TaW7 (space group P4/mmm) was studied in hybrid DFT (HSE06), where its VRH shear modulus G equals 152.1 GPa, its E_Hill equals 393.1 GPa, its C11 equals 516.3 GPa, its C12 equals 240.3 GPa, its C13 equals 188.9 GPa and its C33 equals 563.2 GPa. Within rVV10, InGaSe2Te (space group Cm) is found to have a wavenumber of the lowest-lying optical phonon at the Brillouin zone centre (negative if imaginary) of 12.26 cm-1.